DFT results

According to r²SCAN, the C_N–C_N complex in zinc-blende boron nitride (most stable geometry for each charge state) (remark: not checked against measurements) has a transition level ε(0/−) measured from the VBM of 1.12 eV, a shift per unit pressure of the (0/-1) defect level measured from the valence band edge, ET − EV of 2 meV/GPa and a ∂(E_CBM − ε(0/-1))/∂P of 1 meV/GPa. At the DD-RSH-CAM + a hydrogenic model with r2SCAN's band mass level, Cu_i in Mg1 Se8 Zn7 (F-43m, No. 216) (ordered alloy) (remark: a lower state may be missing; less sure for a partly filled d or f shell; this method missed its lab check) shows a transition level ε(+/0) measured from the VBM of 3.18 eV and a transition level ε(+/0) measured down from the CBM of 0.02 eV. According to HSE, the Be_Al–B_Al complex in wurtzite aluminum nitride (P63mc, No. 186) (most stable geometry for each charge state) (remark: not checked against measurements) has a transition level ε(0/−) measured from the VBM of 1.47 eV, a shift per unit pressure of the (0/-1) defect level measured from the valence band edge, ET − EV of -16 meV/GPa and a ∂(E_CBM − ε(0/-1))/∂P of 60 meV/GPa. According to HISS, Pd_Ge in diamond-cubic germanium (spin magnetic moments of 0 and 1 μB in charge states 0 and -1, respectively) (remark: the spin is unsure; this method missed its lab check) has a transition level ε(0/−) measured from the VBM of 0.55 eV and a transition level ε(0/−) measured down from the CBM of 0.51 eV. According to r²SCAN, Ge on Si's site next to P on Si's site in beta-Si3N4 (P63/m) (in its lowest form at each charge) (remark: its two charges lie on unlike sites or axes; not checked against measurements) has a transition level ε(+/−) measured from the VBM of 3.27 eV, a shift per unit pressure of the (+1/-1) defect level measured from the valence band edge, ET − EV of 16 meV/GPa and a ∂(E_CBM − ε(+1/-1))/∂P of -2 meV/GPa. At the HSE level, the W_Hf–Al_Hf complex in HZO (Pc, No. 7) (ordered phase of the alloy, minimum-energy defect configuration at each q) (remark: not checked against measurements) shows a transition level ε(0/−) measured from the VBM of 3.87 eV, a shift per unit pressure of the (0/-1) defect level measured from the valence band edge, ET − EV of 12 meV/GPa and a ∂(E_CBM − ε(0/-1))/∂P of -1 meV/GPa. At the DD-RSH-CAM level, Ru_Al in Al1 Ga3 P4 (P-43m, No. 215) (ordered alloy) (remark: less sure for a partly filled d or f shell) shows a transition level ε(+/0) measured from the VBM of 1.09 eV, a transition level ε(+/0) measured down from the CBM of 1.29 eV, a transition level ε(0/−) measured from the VBM of 1.45 eV, a transition level ε(0/−) measured down from the CBM of 0.93 eV, a transition level ε(−/2−) measured from the VBM of 1.99 eV and a transition level ε(−/2−) measured down from the CBM of 0.38 eV. According to dielectric-dependent range-separated hybrid r2SCAN, interstitial manganese within the layer of free-standing single-layer 2H-MoTe2 (remark: the defect holds the carrier little better than the perfect sheet does; such values missed their lab check) has a transition level ε(−/2−) measured from the VBM of 2.27 eV, a transition level ε(−/2−) measured down from the CBM of -0.36 eV and an ε(-1/-2) vs. vacuum of -3.13 eV. According to DD-RSH-CAM + a hydrogenic model with r2SCAN's band mass, Al_Sn in tetragonal tin monoxide (remark: an unsure finite-size correction; the host's gap may be too wide; this method missed its lab check) has a transition level ε(+/0) measured from the VBM of 0.55 eV. At the DD-RSH-CAM level, Re_Pb in tetragonal lead titanate (P4mm, No. 99) (remark: spin-orbit coupling matters here, and is left out; less sure for a partly filled d or f shell; a charge may not be stable) shows a transition level ε(0/−) measured from the VBM of 2.63 eV, a transition level ε(0/−) measured down from the CBM of 1.23 eV, a transition level ε(−/2−) measured from the VBM of 2.71 eV and a transition level ε(−/2−) measured down from the CBM of 1.15 eV. At the r²SCAN level, the H_i–S_O complex in α-quartz silica (P3221, No. 154) (most stable geometry for each charge state) (remark: not checked against measurements) shows a transition level ε(+/−) measured from the VBM of 4.12 eV, a shift per unit pressure of the (+1/-1) defect level measured from the valence band edge, ET − EV of 56 meV/GPa and a ∂(E_CBM − ε(+1/-1))/∂P of 37 meV/GPa. At the DD-RSH-CAM level, C_S in S3 Se1 Zn4 (P-43m, No. 215) (ordered alloy) shows a transition level ε(3+/2+) measured from the VBM of 0.64 eV, a transition level ε(3+/2+) measured down from the CBM of 3.07 eV, a transition level ε(2+/0) measured from the VBM of 0.69 eV, a transition level ε(2+/0) measured down from the CBM of 3.01 eV, a transition level ε(0/−) measured from the VBM of 1.49 eV and a transition level ε(0/−) measured down from the CBM of 2.22 eV. At the r2SCAN+rVV10 with HSE06 band edges level, Cr_Mg in Cd1 Mg3 Te4 (P-43m, No. 215) (ordered alloy) (remark: spin-orbit coupling matters here, and is left out; less sure for a partly filled d or f shell; the host's gap may be too narrow; this method missed its lab check) shows a transition level ε(+/0) measured from the VBM of 0.73 eV, a transition level ε(+/0) measured down from the CBM of 2.02 eV, a transition level ε(0/−) measured from the VBM of 1.88 eV and a transition level ε(0/−) measured down from the CBM of 0.87 eV. At the DD-PBE0 on r2SCAN geometries level, Ca_i in Si-rich a-SiN:H with 13 at.% H (averaged over the lowest-energy site in each cell) (remark: not checked against measurements; the glass is a bond-switching model; a charge between them is left out, as it didn't stay on the guest) shows a transition level ε(2+/0) measured from the VBM of 1.94 eV. At the DD-RSH-CAM level, interstitial Cr in tetragonal BaTiO3 (P4mm) (remark: the perfect host is probably unstable at 0 K; a lower state may be missing; less sure for a partly filled d or f shell; this method missed its lab check) shows a transition level ε(2+/+) measured from the VBM of 3.71 eV and a transition level ε(2+/+) measured down from the CBM of 0.61 eV. At the r²SCAN level, the V_C–Ge_Si complex in 4H-silicon carbide (P63mc, No. 186) (Si at the h site, C at the k site, total moment 0 μB for q = 0 and 1 μB for q = -1, metastable geometry for q = -1) (remark: this method missed its lab check) shows a transition level ε(0/−) measured from the VBM of 2.20 eV and a transition level ε(0/−) measured down from the CBM of 0.41 eV.